{"compound": "ordered AlSe0.5S0.5", "system": "ultrathin sheet, bilayer, parallel stacking, Se above a hollow site", "method": "GGA-PBE", "theoretical band gap [eV]": 1.7}
{"compound": "MnFeNi2", "space_group": "I4/mmm", "method": "GGA-PBE", "net magnetic moment μ [μ_B/atom]": 1.8}